First-principles data

ScZr2Al3 [Imma] by HSE => calculated band gap 0.00 eV
K2LiSb [Cmcm], neutral Sb vacancy defect, simulation box of 32 atoms by r²SCAN => net spin moment of the cell 1 μB, largest spin moment on one atom 0.058 μB
SnZnTe2 [P6_3mc] by PET-OMAD-S+D3(BJ) (machine-learned potential) => shear modulus (Hill average) 14.94 GPa, Young's modulus (Hill average) 38.95 GPa, elastic constant C11 58.73 GPa, elastic constant C12 24.09 GPa, elastic constant C13 15.08 GPa, elastic constant C33 72.02 GPa
KBiSSe [R3m], (11-20) surface, 6.2 Å film by r²SCAN => electron affinity 3.29 eV